DFT results

Formula; Symmetry; Functional; Remark; ΔH_f [eV atom⁻¹]; expt.
SrNi2PbO6; Amm2; PBE+U; -; -1.42; -
ordered HgSe0.25Te0.375S0.375; Pm; GGA-PBEsol; doubtful: it includes the strain energy of another functional's geometry; -0.17; -
ordered YIn0.5Ga0.5O3; P-6m2; GGA-PBE; doubtful: it includes the strain energy of another functional's geometry; -2.64; -
Cu3Hg3P4; P-43m; PET-OMAD-S (machine-learned potential); -; 0.21; -
V4CP2; P-62m; GGA-PBE; -; -0.80; -
Cu3S2Se; P-6m2; MACE-MPA-0 (machine-learned potential); -; -0.17; -
NbPI; P-6m2; GGA-PBE; doubtful: it includes the strain energy of another functional's geometry; -0.23; -
NbW2MoSe8; Pmm2; rev-vdW-DF2; -; -0.66; -
ordered PtS0.5Se1.5; C2/m; PW91; doubtful: it includes the strain energy of another functional's geometry; -0.35; -
Co8Zn2Al3; R3c; GGA-PBE; -; -0.11; -
NaNO3; R3m; revTPSS; doubtful: it includes the strain energy of another functional's geometry; -0.84; NaNO3 (R-3c): formation enthalpy -467.85 kJ/mol (298 K)
Ba3SrZr2Nb2O12; I4mm; r²SCAN; doubtful: it includes the strain energy of another functional's geometry; -3.33; -
InGaAlP3; P3m1; r2SCAN+D3(BJ); doubtful: it includes the strain energy of another functional's geometry; -0.51; -
TiPdSi; F222; GGA-PBE; -; -0.43; -
WRu; Imma; GGA-PBEsol; -; 0.10; -
Ni5CoSi2Ge; Amm2; PET-OMat-S (machine-learned potential); -; -0.41; -
Mn2CoNi; P4/mmm; PET-OMat-S (machine-learned potential); -; -0.07; -
TaWMo2P4; Pmm2; GGA-PBE; -; -0.67; -
VRuSi; F-43m; r²SCAN; -; -0.31; -
ordered SnZr0.5Ti0.5O3; R3m; LAK; doubtful: it includes the strain energy of another functional's geometry; -2.63; -
Sb2GaP3; Imm2; RPBE+D3; doubtful: it includes the strain energy of another functional's geometry; 0.01; -
Sc2Cr9IrPt2; Cmcm; GGA-PBE; -; -0.02; -
Sn4TaGe3; P3m1; GGA-PBE; -; 0.42; -
CrV2CSi; Cmcm; GGA-PBE; -; -0.43; -